Computed values

Compound, Symmetry, System, Theory, Remark, Result
a Si dangling bond (backed by three Si) near the interface of HfO2/nitrided SiO2 on Si(001), -, "0.5 Å into the Si from interface 4, the lower (001) face of Si against SiO2", TASK, one site in one model; the same calculation in HSE06 failed its lab check, effective correlation energy U (charge 0) 0.87 eV
V₃B₄, No. 71, -, r2SCAN, not checked against measurements, Fermi surface area summed over both spins 32.6 Å⁻²; mean Fermi velocity 4.72 ×10⁵ m/s; density of states at the Fermi level 0.382 states/(eV atom)
"SiHCl₃ adsorbed on the clean, buckled-dimer Ge(100)-p(2×2) surface", -, "coverage 0.78 per nm², intact", HSE06-D3//r2SCAN+rVV10, "the same calculation in r2SCAN+rVV10 missed its lab check; at best metastable, as a reacted form is lower in r2SCAN+rVV10", adsorption energy (negative if bound) -0.68 eV
bare Mo(110), -, "bis(tert-butylimido)bis(dimethylamido)molybdenum adsorbed, 1.54 nm² cell", transition-state theory on r2SCAN+rVV10, -, Arrhenius activation energy of molecular desorption (250 °C) 5.34 eV; log10 of the prefactor of molecular desorption in s⁻¹ (250 °C) 24.0; log10 of the rate constant of molecular desorption in s⁻¹ (150 °C) -39.7; log10 of the rate constant of molecular desorption in s⁻¹ (250 °C) -27.5; log10 of the rate constant of molecular desorption in s⁻¹ (350 °C) -19.2; log10 of the rate constant of molecular desorption in s⁻¹ (450 °C) -13.3
amorphous phase of In-Ga-Zn-O with 10:1:1 cation stoichiometry, -, "In atom (bonded to 4 O; to 5 O without the defect; 2.67 Å from the defect) at an O vacancy holding one H (charge +1; as H on metal; the missing O was bonded to 2 In and 1 Ga; nearest metals Ga at 2.0 Å, In at 2.4 Å, In at 2.7 Å, In at 3.1 Å and In at 3.3 Å)", LAK on r2SCAN geometries, "such values missed their lab check, which had only other elements; a learned potential made the glass", quadrupole coupling C_Q of ¹¹⁵In -229 MHz
the gas-phase reaction IrCp(chd) + H2 → IrH(chd) + CpH, -, "chd: 1,3-cyclohexadiene", PBE0-D3(BJ), -, magnitude of the transition state's imaginary frequency 614 cm-1; H-H distance in the transition state (breaking bond) 1.911 Å; Ir-C distance in the transition state (breaking bond) 2.438 Å; C-H distance in the transition state (forming bond) 1.712 Å; Ir-H distance in the transition state (forming bond) 1.586 Å
InGaZnO₄ in the amorphous state, -, "In atom (bonded to 6 O; 3.96 Å from the defect) at an O vacancy holding two H (charge +2; as one H on metal and a hydroxyl; the missing O was bonded to 1 In, 1 Ga and 1 Zn; nearest metals Zn at 1.9 Å, Ga at 2.0 Å, In at 2.5 Å, Ga at 2.7 Å and Ga at 3.1 Å)", r2SCAN, "not checked against measurements; a learned potential made the glass; without the cell's charged background, about 0.2 eV higher per unit of positive charge; with the core hole its sign may differ", initial-state In 1s binding-energy shift (relative to its element's mean in the defect-free film) -0.03 eV; initial-state In 1s binding-energy shift (relative to the same atom without the defect) 0.07 eV
cyclo-C(CH₂CH₃)CH₂CH₂CHCH adsorbed on the Al/Co-terminated CoAl(110) surface, -, -, RPBE//rev-vdW-DF2, the same calculation in rev-vdW-DF2 missed its lab check, formation energy (against CH4(g) and H2(g)) 7.53 eV
B4 ZnO, -, "substitutional Bi impurity at the Zn site, in its lowest form at each charge", HSE06, not checked against measurements, transition level above the valence band top at a hydrostatic volume change of -1.5% (+2/+1) 0.349 eV; transition level above the valence band top at a hydrostatic volume change of +1.5% (+2/+1) 0.413 eV; transition level above the valence band top at -2% biaxial strain in the (001) plane (+2/+1) 0.264 eV; transition level above the valence band top at +2% biaxial strain in the (001) plane (+2/+1) 0.491 eV; transition level above the valence band top at -1% strain under uniaxial stress along [100] (+2/+1) 0.347 eV; transition level above the valence band top at +1% strain under uniaxial stress along [100] (+2/+1) 0.380 eV
zinc-blende GaP, No. 216, "substitutional Sn impurity at the P site, charge -1, no free-carrier scattering, 1e20 defects/cm³", r2SCAN + T-matrix and Boltzmann transport, this method missed its lab check on dopants that give free carriers; the defect's scattering is probably a little low, lattice thermal conductivity at 200 K 56.4 W/(m K); lattice thermal conductivity at 400 K 30.4 W/(m K); lattice thermal conductivity at 600 K 21.4 W/(m K)
Mo(NH)F₆* decomposition to Mo(NH)F₅* + F* over Mo/N-terminated β-Mo₂N(001), -, -, RPBE//rev-vdW-DF2, this method puts whole depositions too far uphill, reaction energy (each species adsorbed separately) -1.31 eV
hydroxylated (-111) face of monoclinic-phase HfO₂ bearing 2.3 terminal and 2.3 bridging OH groups per square nanometer, -, "N atom (bonded to 2 C and Si, and to Hf of the surface) of intact adsorbed trimethyl(pyrrolidino)silane, coverage 0.76 per nm²", HSE06 ΔSCF on r2SCAN+rVV10 geometries, not checked against measurements, core-level N 1s binding-energy shift (relative to N bonded to 2 C and Si in gaseous SiMe3(NC4H8)) 0.66 eV
"Si0.5Ge0.5(100), with OH on each dimer's Si and H on its Ge, on alternate sides of the row", -, "etch step (*Ge)2(*GeH)Si(OH) + HF(g) + HF(g) → (*Ge)2(*GeH)SiF + HF(g) + H2O(g) (HF replacing OH, with a second HF as the proton's relay), at the Si that starts bonded to O at 1.66, Ge at 2.39, Ge at 2.39 and Ge at 2.46 Å, whose 1.66 Å bond breaks, 1.22 nm² cell", HSE06-D3(BJ)//r2SCAN+rVV10, "its k-points omit Γ, so the gap may be too wide; one random arrangement of the alloy", "lowest unoccupied level of the slab (after the step, with any gaseous product gone, relative to vacuum) -3.31 eV"
hydroxylated α-cristobalite SiO₂(101) with 4.9 single silanols per nm², -, "etch step (*CH2)2(*O)SiF + H(g) → (*CH2)(*O)SiHF + *CH2• (H• breaking the Si-C back bond, from the Si side; CH2 in place of two of the site's O neighbours), 1.63 nm² cell", transition-state theory on ωB97M-V//r2SCAN+rVV10, r2SCAN+rVV10 missed its lab check on barriers; semilocal DFT tends to lower or remove radicals' barriers, "log10 of the rate of crossing the barrier in s⁻¹ (from the gas at 1 Torr, per free site, 25 °C) -11.6; log10 of the rate of crossing the barrier in s⁻¹ (from the gas at 1 Torr, per free site, 250 °C) -4.7; log10 of the rate of crossing the barrier in s⁻¹ (from the gas at 1 Torr, per free site, 600 °C) -1.0"
a single W adatom on one layer of pseudomorphic Pd on W(110), -, -, RPBE, the same calculation in r2SCAN+rVV10 missed its lab check on metal adatoms; the added element's arrangement is assumed, adsorption energy from the free atom (negative if bound) -3.383 eV
AlN in the amorphous state, -, "reaction Al-N + HF → Al-F + H-N of one molecule with one Al-N bond, at one 2.04 Å bond picked for a low transition state, with the attacked Al bonded to 4 N, and the leaving N to 4 Al at angles of 87°, 114° and 116° to the bond", PBE0-D3(BJ) on r2SCAN+rVV10 geometries, the same calculation in r2SCAN+rVV10 missed its lab check on reaction energies; a learned potential made the glass; the search is unsure in glasses with a metal; the molecule falls apart with no barrier, "reaction energy (from the free gas and the empty glass, negative if favourable) -1.77 eV"
"Hf(NEt2)4 adsorbed on TiN(111), with a full layer of NH in the places of the next N", -, "coverage 0.68 per nm², intact", r2SCAN+rVV10, an idealized termination, net Bader charge on the adsorbate 0.00 e; work function change on adsorption 0.06 eV
reaction GaCl₃(CO)(g) + e⁻ → GaCl₂(CO)⁺(g) + Cl(g) + 2e⁻, -, -, CCSD(T)//ωB97X-D3(BJ), not checked against measurements, thermochemical threshold energy at 0 K 11.74 eV
polar orthorhombic (Pca21) ZrO₂ with Sc on 6.25% of the cation sites and Ta on 6.25% of the cation sites, -, "stress-free, one quasi-random Zr28Sc2Ta2O64 cell, single domain, axis 1 the long one and 3 along the polarization as counted from fluorite", LDA, not checked against measurements, "piezoelectric constant d33 -3.3 pm/V; piezoelectric constant d31 -1.1 pm/V; piezoelectric constant d32 -2.7 pm/V; piezoelectric constant d15 -2.2 pm/V; piezoelectric constant d24 9.0 pm/V; piezoelectric constant d33,f of a clamped film (along c) -4.65 pm/V"
Ga₂O₃ in the amorphous state, -, "O atom (bonded to 3 Ga at 1.85 to 1.92 Å), defect-free, quenched sample 3", HSE06 on r2SCAN geometries, such values missed their lab check; a learned potential made the glass, quadrupole coupling C_Q of ¹⁷O 4.68 MHz
β-Si₃N₄(0001) functionalized with NH₂ at 6.0/nm² and NH at 6.0/nm², -, "band of the symmetric N-H stretch of weakly hydrogen-bonded NH2 bonded to Si (7 modes per cell) at the reacting site before the step N-H* + MoCl5 → N-MoCl4* + HCl, 1.5 nm² cell", r2SCAN+rVV10, not checked against measurements, "infrared intensity (per cell, field normal to the surface) 0.0 km/mol"
amorphous phase of In-Ga-Zn-O with 1:3:6 cation stoichiometry, -, "O atom (bonded to 1 In and 3 Zn; 3.07 Å from the defect) at an O vacancy (charge 0; the missing O was bonded to 1 In, 1 Ga and 1 Zn; nearest metals Ga at 1.7 Å, In at 1.8 Å, Zn at 2.5 Å, Zn at 3.3 Å and Zn at 3.5 Å)", HSE06 on r2SCAN geometries, such values missed their lab check; a learned potential made the glass, quadrupole coupling C_Q of ¹⁷O -2.49 MHz
"stack of MoS2, MoS2 and WS2 (bottom to top) in AbA BcB AbA stacking", -, "sites lettered from the bottom, anions in capitals, strained to a common lattice", optB86b-vdW, not checked against measurements, valence band maximum relative to the vacuum above -5.463 eV; conduction band minimum relative to the vacuum above -4.344 eV
SiC/Cu(100) interface with fcc Cu and a thin melt-quenched SiC layer, -, "layer of 45 atoms per nm², mean of 2 samples, 102 Å² surface cell", LAK + Boltzmann transport, the same calculation in r2SCAN missed its lab check; a learned potential made the layer, "diffuseness 1 - p of electron scattering (share of drift momentum lost, 0 if specular) 0.969; added resistivity times thickness per surface of a thick film 11.05 μΩ cm nm"
reaction of MoOCl₄ with CH₃OH to form MoO(CH₃O)Cl₃ and HCl in the gas phase, -, -, PW6B95-D3(BJ)//ωB97X-D3(BJ), the same calculation in ωB97M-V missed its lab check on transition metals' reaction enthalpies, reaction enthalpy at 298 K -33.6 kJ/mol
LaCl₃(10-10), -, "reaction La* + 3 Cl* + CH4(g) → La vacancy + LaCl2(CH3)(g) + HCl(g) at a top La atom (originally bonded to 8 Cl), 1.96 nm² cell", ωB97M-V//r2SCAN+rVV10, r2SCAN+rVV10 missed its lab check on which materials etch, overall reaction energy per atom removed 8.17 eV
PH₂⁻ + OH channel of dissociative attachment to PH₂(OH) in the gas phase, -, -, PBE0-D3(BJ)//ωB97X-D3(BJ), not checked against measurements, thermochemical threshold energy at 0 K 2.50 eV
amorphous In-Ga-Zn oxide (In:Ga:Zn = 2:1:1), -, "O atom (of a hydroxyl; neighbours Zn at 2.00 Å (which has 5 O), In at 2.18 Å (6 O), In at 2.25 Å (6 O); H at 1.007 Å; 1.01 Å from the defect) at interstitial H (charge +1; as a hydroxyl; nearest metals Ga at 2.4 Å, In at 2.5 Å, Zn at 2.6 Å, In at 2.6 Å and Zn at 3.0 Å)", r2SCAN, "not checked against measurements; a learned potential made the glass; without the cell's charged background, about 0.2 eV higher per unit of positive charge; with the core hole its sign may differ", initial-state O 1s binding-energy shift (relative to its element's mean in the defect-free film) 0.85 eV; initial-state O 1s binding-energy shift (relative to the same atom without the defect) 0.66 eV
ZrGa2-type Al₂Ti, -, with the a axis shorter than b, TASK, not checked against measurements, ballistic conductance per area (across the (111) plane) 0.416 ×10¹⁵ S/m²; ballistic conductance per area (mean over all planes) 0.399 ×10¹⁵ S/m²
gas-phase reaction Ru(EtCp)(dmpd) + Si(OH)(NH2)3 → Ru(OSi(NH2)3)(EtCp) + Hdmpd, -, "second reactant: a molecular model of a silanol on nitride; surface modeled: silicon nitride; Hdmpd: 2,4-dimethyl-1,3-pentadiene, dmpd: 2,4-dimethylpentadienyl", PBE0-D3(BJ)//ωB97X-D3(BJ), "not checked against measurements; the saddle lies below the separated products; part of the path wasn't followed, so the barrier may be higher", "activation enthalpy at 298 K (from separated reactants, singlet path) 68.7 kJ/mol"
amorphous In-Ga-Zn oxide (In:Ga:Zn = 4:1:1), -, "O atom (bonded to 3 In and 1 Zn; 3.33 Å from the defect) at an O vacancy (charge 0; the missing O was bonded to 4 In; nearest metals In at 1.7 Å, In at 1.9 Å, In at 2.4 Å, In at 2.7 Å and In at 3.5 Å)", HSE06 on r2SCAN geometries, "such values missed their lab check; a learned potential made the glass; the sign means little, as η is near 1", quadrupole coupling C_Q of ¹⁷O 1.59 MHz
bond scission of adsorbed CH₂CHC(O)CHCHCHC that gives CH₂CHC(O)CHCCHC* and H* on nickel (111), -, -, harmonic transition-state theory on rev-vdW-DF2, this method missed its lab check on barriers, "log10 of the backward rate constant in s⁻¹ (300 °C, per site at unit coverages) 7.9"